DFT results

[r²SCAN, without spin-orbit coupling, averaged at 300 K, over all directions] Tl2Ge2O7 (space group P21/c, no. 14): ⟨m_h*⟩ = 2.49 m₀